iPrOH adsorbed on bare α-quartz SiO2(0001), closed by siloxane bridges, molecular adsorbate, areal density 0.70 nm⁻² / r2SCAN+rVV10 / surface distortion energy: 0.01 eV / adsorbate contribution to the deformation energy: 0.01 eV / interaction energy of the deformed adsorbate and surface: -0.35 eV / change in nonlocal dispersion energy on adsorption: -0.20 eV
SiH(NMe2)3 adsorbed on Si(111), with one H on each top Si atom, molecular adsorbate, areal density 0.87 nm⁻² / r2SCAN+rVV10 / surface distortion energy: 0.02 eV / adsorbate contribution to the deformation energy: 0.02 eV / interaction energy of the deformed adsorbate and surface: -0.52 eV / change in nonlocal dispersion energy on adsorption: -0.44 eV
ZnMe2 adsorbed on fluorinated monoclinic HfO2(-111), with 18.3 F per nm², molecular adsorbate, areal density 0.76 nm⁻² / r2SCAN+rVV10 (remark: the surface is metastable, as it has a lower form) / surface distortion energy: 0.01 eV / adsorbate contribution to the deformation energy: 0.01 eV / interaction energy of the deformed adsorbate and surface: -0.48 eV / change in nonlocal dispersion energy on adsorption: -0.29 eV
NEt3 adsorbed on β-Si3N4(0001) with 6.0 F and 6.0 NH per nm², molecular adsorbate, areal density 0.67 nm⁻² / r2SCAN+rVV10 / surface distortion energy: 0.02 eV / adsorbate contribution to the deformation energy: 0.03 eV / interaction energy of the deformed adsorbate and surface: -0.71 eV / change in nonlocal dispersion energy on adsorption: -0.44 eV